crystal & space group & functional & remark & result & measured \\
\hline
BaFeSi₂O₆ & P1̄ & r2SCAN+U & - & magnetization M 0.00 μ_B/atom & - \\
Ni(NH3)2I2 & Imm2 & r2SCAN+rVV10 & - & highest magnetic moment on any atom 1.35 μ_B; spontaneous magnetization 0.00 T; energy advantage of parallel spin alignment over the best alternative arrangement -220 meV per magnetic atom & - \\
YGa₃S₆ & R3 & HSE06 & - & calculated band gap Eg 3.19 eV & - \\
LiCo₆P₄ & P6̄m2 & r2SCAN & the magnetic order is undecided & modulus of the electron spin polarization P(EF) 7 % & - \\
V₄MoC₅ & I4/m & r2SCAN & - & crystal density 6.48 g/cm3; E_hull (compound itself excluded from the hull) 117 meV atom⁻¹; cohesion energy 6.64 eV per atom; density of states at the Fermi energy 0.55 per eV per atom & - \\
Cs2Te5 & Cmcm & r2SCAN+rVV10 & - & shear modulus of elasticity 8 GPa; modulus of elasticity 21 GPa & - \\
HfMoI₂Br₅ & Pc & r2SCAN+U+rVV10 & - & highest magnetic moment on any atom 2.29 μ_B; spontaneous magnetization 0.00 T; energy advantage of parallel spin alignment over the best alternative arrangement -121 meV per magnetic atom & - \\
silver bismuth ditelluride & R3̄m & r2SCAN & - & crystal density 8.01 g/cm3; E_hull (compound itself excluded from the hull) 22 meV atom⁻¹; cohesion energy 2.61 eV per atom & AgBiTe2 (room-temperature phase, hexagonal): density = 8.3 g/cm³ (298 K, not thermodynamically stable, X-ray) \\
silicon tetrahydride & I4̄3m & PBE & - & mean atomic volume 19.0 Å³/atom & - \\
TmPd₂Sb & Fm3̄m & PBE & - & mean atomic volume 19.4 Å³/atom & - \\
Y₂Ni₃Si₆ & Cmmm & r2SCAN & - & crystal density 5.19 g/cm3; cohesion energy 5.31 eV per atom; density of states at the Fermi energy 0.25 per eV per atom & - \\
Al₄O₅Cl₂ & Immm & HSE06+D3 & - & E_form -2.78 eV per atom & - \\
SrZn₂ & Imma & r2SCAN & - & K0 40 GPa & - \\
dibarium silicide & Pnma & r2SCAN+rVV10 & - & mean atomic volume 37.8 Å³/atom & - \\
NbS2Br2 & C2/m & HSEsol & - & calculated minimum direct band gap 2.43 eV; crystal density 4.15 g/cm3; E_hull (compound itself excluded from the hull) -61 meV atom⁻¹ & - \\
Lu₃Ga₄Al₅ & P4/mmm & r2SCAN & - & magnetization M 0.00 μ_B/atom & - \\
CeMgCoIn₄ & P4/mmm & r2SCAN & - & magnetization M 0.14 μ_B/atom & - \\
LuHfTaO₆ & Cc & G₀W₀@r2SCAN & - & lowest direct QP gap from one-shot GW starting from r2SCAN 5.93 eV; minimum direct gap minus fundamental gap from G0W0 on top of r2SCAN 0.14 eV & - \\
CaInAlTe₄ & I4̄ & HSEsol & - & E_form -0.81 eV per atom & - \\
AgHgSBr & Pmma & r2SCAN+D3 & - & crystal density 6.64 g/cm3; E_hull (compound itself excluded from the hull) -16 meV atom⁻¹ & AgHgSBr (orthorhombic): density = 6.59 g/cm³ (X-ray density) \\
BaAgAuTe₂ & Pnma & r2SCAN+rVV10 & - & K0 44 GPa & - \\
Pt₃TeBr₄Cl₂ & Pm & rev-vdW-DF2 & - & crystal density 6.61 g/cm3; E_hull (compound itself excluded from the hull) 83 meV atom⁻¹ & - \\
TbCoGa₅ & P4/mmm & PBE & - & crystal density 7.67 g/cm3; E_hull (compound itself excluded from the hull) -6 meV atom⁻¹; density of states at the Fermi energy 0.30 per eV per atom & - \\
GdPt₄Hg & F4̄3m & PBEsol & - & f → unoccupied band transition energy within Hubbard-I 8.0 eV & - \\